First-principles data

compound	symmetry	method	result
Pd3SnTe	Pmc21	HSE06	calculated band gap 0.00 eV
tetragonal Fe-Pd-Cu compound Fe3Pd12Cu	#123	r2SCAN	field gradient Vzz (Cu) 0.43 ×10²¹ V/m²; field gradient's asymmetry (Cu) 0.00; quadrupole coupling size (Cu) 2.26 MHz; highest NQR line (Cu) 1.13 MHz
Pt3Cu2Ga	Cmmm	r2SCAN	electrons per atom (filled shells, Ga 4p) 2.3; band centre from the Fermi level (filled shells, Ga 4p) -4.92 eV
orthorhombic lead gallium oxide PbGa2O5	#63	r2SCAN	calculated band gap 1.35 eV
orthorhombic indium antimonide InSb3	#38	r2SCAN+rVV10	nearest neighbours (Sb–Sb) 2.83 Å; nearest neighbours (In–Sb) 2.90 Å
Ni5GeTe2	I4/mmm	r2SCAN+rVV10	permittivity at 633 nm (ε1) -8.9; permittivity at 633 nm (ε2) 22
monoclinic lead cobalt tungsten oxide Pb2CoWO6	#12	r2SCAN+U	mean spins with what they induce (Co) 3 μB
cubic rubidium neptunium zirconium oxide Rb2NpZrO6	#225	r2SCAN+U	electrons per atom (filled shells, Rb 4p) 5.9; band centre from the valence band top (filled shells, Rb 4p) -8.32 eV; electrons per atom (filled shells, Np 6d) 1.7; band centre from the valence band top (filled shells, Np 6d) -2.75 eV; electrons per atom (filled shells, Np 5f) 3.5; band centre from the valence band top (filled shells, Np 5f) -1.31 eV